Computed values

Task: estimate the HSE06 on r2SCAN+rVV10 geometries result for wurtzite Al0.67Sc0.33N with Ga on 8.33% of the cation sites ((0001) film at +3% biaxial strain, one quasi-random Al28Sc16Ga4N48 cell, lowest unconstrained path found for polarization reversal in 48 formula units).
Answer: theoretical band gap (at the transition state) 3.40 eV

Task: estimate the ωB97M-V//ωB97X-D3(BJ) result for the gas-phase dissociation IrCp(chd)⁺ → IrCp + chd⁺ (chd: 1,3-cyclohexadiene) (remark: not checked against measurements).
Answer: dissociation energy at 0 K 5.94 eV

Q: What does HSE06 (relaxed in HSE06) give for N_O in low-density a-InGaZnO₄ (4.75 g/cm³) (on O site, pre-defect bond distances 1.86 Å to Ga and 1.96/2.00/2.07 Å to Zn) (remark: a learned potential made the glass; not checked against measurements, and a related check on crystals missed; the RPA puts such levels lower in energy; one site in one model)?
A: The transition level below conduction band (+1/-1) is 1.30 eV.

Q: What does r2SCAN meta-GGA give for the Na_Al defect in wurtzite aluminum nitride in P6₃mc, hexagonal (net charge -2 e)?
A: The distance from Na to N (the 3 nearest N) is 2.16 Å, the stretching force constant between Na and N (the 3 nearest N) is 5.3 eV/Å², the distance from Na to N (the 4th nearest N) is 2.22 Å and the stretching force constant between Na and N (the 4th nearest N) is 3.7 eV/Å².

Q: What does DFT (PBEsol) give for the layered Ruddlesden-Popper perovskite Ba₂TiO₄ (stress-free, space group Cmcm, the ideal Ruddlesden-Popper cell's axes a ≤ b) (remark: the same calculation in PBEsol on the r2SCAN+rVV10 structure missed its lab check; functionals give different space groups)?
A: The optical permittivity along a is 5.27, the optical permittivity along b is 5.27 and the optical permittivity along c is 5.03.

Task: estimate the r2SCAN ΔSCF on r2SCAN+rVV10 geometries result for an O atom (bonded to Mo) of intact adsorbed MoO2Cl2 on bare Cu(111) (coverage 1.14 per nm²) (remark: not checked against measurements; partly dissociated, with a bond stretched by over 18%; at best metastable, as a reacted form is lower).
Answer: core-level O 1s binding-energy shift (relative to O bonded to Mo in gaseous MoO2Cl2, after adding the adsorbate-free surface's work function) -3.72 eV, initial-state part of the O 1s shift (relative to O bonded to Mo in gaseous MoO2Cl2, after adding the adsorbate-free surface's work function) -0.67 eV and final-state (screening) part of the O 1s shift (relative to O bonded to Mo in gaseous MoO2Cl2, after adding the adsorbate-free surface's work function) -3.05 eV

Task: estimate the r2SCAN on r2SCAN+rVV10 geometries result for a Cl atom (bonded to Al, and to Si of the surface) of intact adsorbed AlMe2Cl on surface of dried amorphous SiO₂, with exposed Si atoms under strain and 1.4 free OH per square nanometre (at a coverage of 0.69/nm²) (remark: one small patch, and a learned potential made the glass; the surface is metastable, as it has a lower form; at best metastable, as a reacted form is lower).
Answer: Bader charge of Cl (ground state) -0.78 e, Bader charge of Cl (with the core hole, counting its charge) -0.02 e and adsorbate's gain of Bader electrons with the core hole (which overstates the charge transfer) 0.17

Task: estimate the LAK on r2SCAN geometries result for an O atom (bonded to 2 In and 2 Zn; 2.58 Å from the defect) at an O vacancy (charge +2; the missing O was bonded to 2 In and 1 Zn; nearest metals Zn at 2.2 Å, In at 2.3 Å, In at 2.7 Å, Zn at 3.2 Å and In at 3.3 Å) in amorphous In-Ga-Zn oxide (In:Ga:Zn = 5:1:3) (remark: such values missed their lab check; a learned potential made the glass).
Answer: quadrupole coupling C_Q of ¹⁷O 3.51 MHz

Q: What does ωB97M-V/C-PCM//B3LYP-D4 give for the breaking of the Si-N bond by HF₂⁻(aq) in SiN_x modeled as the cluster SiH(OH)₂-NHSiH₃ (3 additional explicit water molecules, 1 M etchant, associative mechanism) (remark: this method missed its lab check)?
A: The Gibbs energy of the reactant complex relative to the separated reactants (25 °C) is 16.6 kJ/mol, the Gibbs energy of the first transition state relative to the separated reactants (Si-F forms, 25 °C) is 52.1 kJ/mol, the Gibbs energy of the first intermediate relative to the separated reactants (adduct, 25 °C) is 28.3 kJ/mol, the Gibbs energy of the second transition state relative to the separated reactants (2 H transfers, 25 °C) is 60.3 kJ/mol, the Gibbs energy of the second intermediate relative to the separated reactants (adduct, 25 °C) is 3.0 kJ/mol and the Gibbs energy of the product complex relative to the separated reactants (25 °C) is -22.9 kJ/mol.

Task: estimate the r2SCAN+rVV10 result for HCl adsorbed on bare tetragonal SrTiO3(001), TiO2-ended (coverage 0.83 per nm², intact) (remark: the real surface's reconstruction is left out; at best metastable, as a reacted form is lower in r2SCAN+rVV10).
Answer: deformation energy of the surface 0.00 eV, deformation energy of the adsorbate 0.00 eV, interaction energy of the deformed adsorbate and surface -0.20 eV, nonlocal dispersion term of the adsorption energy -0.11 eV, zero-point energy change on adsorption 0.03 eV and highest harmonic wavenumber of the adsorbate 2947 cm-1

Task: estimate the harmonic transition-state theory on RPBE//rev-vdW-DF2 result for the step in which adsorbed H₂O₂ and adsorbed Cl react to give adsorbed OOH and adsorbed HCl on Rh(111) (remark: only an estimate, as no saddle converged).
Answer: log10 of the forward rate constant in s⁻¹ (200 °C, per site at unit coverages) 2.1, log10 of the forward rate constant in s⁻¹ (300 °C, per site at unit coverages) 4.1 and log10 of the forward rate constant in s⁻¹ (400 °C, per site at unit coverages) 5.6

Task: estimate the r2SCAN meta-GGA result for the bcc Mo(110) / Si-terminated fluorite CoSi2(111) junction (stack order bottom → top, 12:7 coincidence-lattice match, strained by at most 1.7%, twist angle 24° between consecutive crystals' close-packed rows) (remark: this method missed its lab check; an idealized interface).
Answer: work of adhesion (between the lower Mo and the upper CoSi2) 3.73 J/m²